Formula & Symmetry & Theory & Cell parameter a [Å] & Cell parameter along the c axis [Å] & Theoretical density [g/cc] & Average nearest-neighbor distance [Å] & Smallest interatomic separation [Å] \\
\hline
HfZrCrN3 & I4mm & DFT-PBE & 3.182 & 13.32 & 8.956 & 2.133 & 2.080 \\